Computed values

20 nm P-doped Si layer (1×10²¹ cm⁻³) on a substrate doped with B (1×10¹⁸ cm⁻³) after annealing at 1190 °C for 0.0015 s; r2SCAN solubility by mass action in a pair-diffusion simulation; electrically active surface concentration: 28.5 10¹⁹ cm⁻³
60 nm Ge with [P] = 2×10¹⁹ cm⁻³ on a background of [Ga] = 1×10¹⁶ cm⁻³ (anneal: 633 °C, 30 s); VASP (LDA); electrically active surface concentration: 1.91 10¹⁹ cm⁻³